Simulation summary

r2SCAN gives a Ga atom (bonded to 4 O; 3.86 Å from the defect) at interstitial H (charge -1; as H on metal; nearest metals Zn at 1.7 Å, In at 1.8 Å, Ga at 2.9 Å, Zn at 3.0 Å and In at 3.2 Å) in amorphous form of InGaZnO₄ (remark: such values missed their lab check; a learned potential made the glass; usually not the lowest form at this charge; includes a lasting rearrangement of the glass) a ⁷¹Ga quadrupole coupling C_Q (eQV_zz/h) of -19.5 MHz and an EFG tensor asymmetry of 0.23.